Calculated properties

According to rev-vdW-DF2//r2SCAN+rVV10, the reaction Sc* + 3 F* + 2 Sn(acac)2(g) → Sc vacancy + ScF(acac)2(g) + 2 SnF(acac)(g) at a top Sc atom (originally bonded to 5 F) on ScF$_3$(100) slab at its fivefold-coordinated site (A = 1.62 nm² per surface cell) (remark: r2SCAN+rVV10 missed its lab check on which materials etch; the vacancy's form may be peculiar to r2SCAN+rVV10) has an overall reaction energy per atom removed of 3.53 eV.

According to RPBE//r2SCAN+rVV10, the reaction La* + 3 F* + CH3OH(g) → La vacancy + LaF2(OCH3)(g) + HF(g) at a top La atom (originally bonded to 9 F) on LaF3(0001) (1.33 nm² cell) (remark: r2SCAN+rVV10 missed its lab check on which materials etch) has an overall reaction energy per atom removed of 3.70 eV.

According to r2SCAN+rVV10, the etch reaction ZrF4(s) + 4 CF3COOH(g) → Zr(CF3COO)4(g) + 4 HF(g) of ZrF$_4$ (bulk) [C2/c] has an overall reaction energy per atom removed of 3.34 eV.

At the RPBE//r2SCAN+rVV10 level, the reaction La* + 3 Cl* + 2 NH3(g) → La vacancy + LaCl3(NH3)2(g) at a top La atom (originally bonded to 8 Cl) on (10-10)-oriented LaCl$_3$ surface (A = 1.96 nm² per surface cell) (remark: not checked against measurements) shows an overall reaction energy per atom removed of 0.46 eV.